Computed values

B3LYP-D4/C-PCM with no outer waters run on [WCl(OH)3(H2O)2](aq), distorted octahedron, S = 1 finished: bond length from W to Cl = 2.417 Å, shortest bond length from W to hydroxide = 1.936 Å, longest bond length from W to hydroxide = 1.976 Å, shortest bond length from W to water = 2.202 Å, longest bond length from W to water = 2.297 Å